Crystal & Symmetry & Case & Functional & Remark & Result \\
\hline
Mo(110)-(2×1)-O (θ = 1/2, 3-fold hollow sites) & - & surface Mo atom (bonded to 2 O and 10 Mo, and to N of the adsorbate; 1.0 Å below the adsorbate-free surface's top heavy atom) beside the adsorbed product of the step SiH3(NiPr2) → SiH3* + NiPr2*, adsorbed at an areal density of 0.89/nm² & r²SCAN on r²SCAN+rVV10 geometries & the product may have lower forms & Bader charge on Mo in the ground state 0.88 e; Q_Bader of Mo (final state, incl. core-hole charge) 0.41 e \\
CH₂NH* → CH₂* + NH* on Co/Si-terminated CoSi₂(110) & - & - & optB88-vdW//rev-vdW-DF2 & the same calculation in rev-vdW-DF2 missed its lab check & ETS − EIS, with the adsorbed reactant as initial state 0.98 eV; transition-state energy relative to the gas-phase reactant -1.03 eV \\
monoclinic Ga₂O₃ & C2/m, monoclinic & (101)-oriented surface, β-gallia-type structure, axes b < c < a, β = 104°, 16.4 Å slab, relaxed in the 1×1 cell, a corrugated cut whose sides interlock by 1.27 Å, with Ga outermost on both sides, for the outermost O atom & r2SCAN meta-GGA & may depend on the slab's thickness; the clean faces are a reconstruction, which may need heat to form & outward displacement from the ideal bulk position 0.42 Å; in-plane shift Δr∥ from the bulk lattice site 1.82 Å; partial charge from Bader analysis -1.23 e; closest O-Ga contact 1.763 Å \\
an adlayer of atomic N on Al/Ru-terminated RuAl(110) & - & 1.01 nm² cell & optB88-vdW//rev-vdW-DF2 & not checked against measurements & average formation energy per adsorbate with respect to N₂ gas, 1.0 adsorbates/nm² -0.86 eV; average formation energy per adsorbate with respect to N₂ gas, 3.9 adsorbates/nm² -0.77 eV; average formation energy per adsorbate with respect to N₂ gas, 5.9 adsorbates/nm² -0.56 eV; average formation energy per adsorbate with respect to N₂ gas, 7.9 adsorbates/nm² -0.42 eV \\
hexagonal La₂O₃ & - & (Al_La + Zr_La) complex, ground-state structure at each charge state q & DD-r²SCAN & not checked against measurements & relaxation volume for q = +1, EF at the VBM -10.4 Å^3; relaxation volume in charge state +1 with the Fermi level at the conduction band minimum -9.9 Å^3; dE_f/dε_∥ ((001) biaxial strain, tension positive, charge state +1, EF = E_VBM) 419 meV/%; lowest slope of formation energy vs. tensile strain among defect orientations, uniaxial stress along [100], charge +1, Fermi level at the valence band maximum 70 meV/%; formation energy change per unit tensile strain under [100] uniaxial stress, highest value over orientations, q = +1, EF at the valence band maximum 88 meV/% \\
pristine wurtzite ZnO(101̄0) & - & F atom (in FN; bonded to N) of reacted NF3 (split into FN (on O) and 2 × F (on Zn)), adsorbed at an areal density of 0.75/nm² & HSE06 ΔSCF on r²SCAN+rVV10 geometries & not checked against measurements; other products may be lower; less sure, as electrons probably drifted into a level that the hole pulls down & F 1s core-level shift (CLS) from the line of F bound to N in gas-phase NF₃ -3.88 eV \\
amorphous indium-gallium oxide (1:2 In:Ga) & - & Ga atom (with a share of the trapped electrons; neighbours O at 1.84, 1.90 and 1.93 Å; nearest metal Ga at 2.64 Å; 1.62 Å from the defect) at an O vacancy (charge 0; the missing O was bonded to 1 In and 3 Ga; nearest metals Ga at 1.6 Å, Ga at 1.7 Å, Ga at 2.3 Å, In at 2.7 Å and Ga at 3.2 Å) & HSE06 on r²SCAN geometries & such values missed their lab check; a learned potential made the glass & gallium-71 quadrupolar coupling C_Q -13.7 MHz; η (EFG) 0.65 \\
Sb substituting for Si at the coincidence interface of Si-terminated CoSi2(111) with Ti(0001) & - & one solute atom per 0.86 nm², matched at 7:12 surface cells, rotated by 10.9°, Ti strained by -2.2% and -2.2% & r2SCAN meta-GGA & not checked against measurements; an idealized interface, with no sites tried inside the Ti; the partner has distorted; the fracture surfaces are metastable; the host has moments that may be an artifact; the interface was relaxed in a higher electronic state; the conductor would break within itself first & bulk-to-free-surface segregation energy of a substitutional solute, bulk CoSi₂ to CoSi₂ fracture surface (negative ⇒ segregation favoured) -2.37 eV \\